titanium monoboride (001)/diyttrium carbide (0001) junction | r2SCAN+rVV10 | separation work: 2.97 J m-2 | shortest film–substrate distance: 2.49 Å | ΔΦ (film relative to the substrate): -0.134 eV